Formula & Symmetry & System & Method & Substitution energy [eV] \\
\hline
Nb$_5$Si$_3$ & Fmmm & In$_\text{Si}$ defect (site 3 of 3), 1 out of 12 & hybrid DFT (HSE06) & 3.25 \\